First-principles data

Calculations on Y3AlC3 (Pmma) with r2SCAN + spin-orbit coupling (remark: The undoped crystal's own electrons and holes change the coefficient by 10 μV/K or more up to 10²¹ per cm³ at 300 K, up to 10²¹ at 600 K and up to 10²¹ at 900 K, and the second set's often at heavier doping and lower temperature too. Those values, of which some even have their sign reversed, hang on the overlap, and on giving electrons and holes the same relaxation time. r2SCAN can close a real gap. HSE06 gives these bands no gap) yield an intrinsic σ/τ along c at 300 K of 110 ×10¹⁸ per Ω m s, an intrinsic σ/τ along c at 600 K of 110 ×10¹⁸ per Ω m s and an intrinsic σ/τ along c at 900 K of 100 ×10¹⁸ per Ω m s.
With r2SCAN + spin-orbit coupling, we obtain for BaSrAg2As2 (P-3m1) (remark: The undoped crystal's own electrons and holes change the coefficient by 10 μV/K or more up to 10¹⁸ per cm³ at 600 K and up to 10¹⁹ at 900 K, and the second set's often at heavier doping and lower temperature too. Those values hang on the gap, and on giving electrons and holes the same relaxation time. r2SCAN usually makes a gap too narrow. HSE06 gives these bands a gap of 0.52 eV) a ratio of electrical conductivity to relaxation time at 300 K without doping of 0.0037 ×10¹⁸ per Ω m s, a ratio of electrical conductivity to relaxation time at 600 K without doping of 0.18 ×10¹⁸ per Ω m s and a ratio of electrical conductivity to relaxation time at 900 K without doping of 1.1 ×10¹⁸ per Ω m s.